otherwise H-covered Si(110), band of the rock of SiH3 bonded to Ge (2 modes per cell) at the reacting site before the step SiH3* → SiH* + H2(g) (at two bonded surface atoms (Ge-SiH3 and Ge-H)), 1.3 nm² cell; r²SCAN+rVV10 (remark: not checked against measurements; this method's intensities are noisy on Si and Ge, and weak ones by twofold or more); out-of-plane IR intensity per cell: 2.2 km/mol
a-SiO2 terminated by OH at an areal density of 4.1 nm⁻², band of the O-H stretch of hydrogen-bonded OH bonded to Hf and Si (one mode per cell) at the reacting site after the step O-H* + HfCl4 → O-HfCl3* + HCl, 1.5 nm² cell; rev-vdW-DF2 (remark: not checked against measurements; one small patch, and a learned potential made the glass; the product may have lower forms); out-of-plane IR intensity per cell: 99 km/mol